Calculated properties

## stibnite Sb2S3, Co_i center
HSE06 results
nearest-neighbor Co-S distance (charge state +2): 2.30 Å
nearest-neighbor Co-S distance (charge state 0): 2.28 Å
nearest-neighbor Co-S distance (charge state -5): 2.17 Å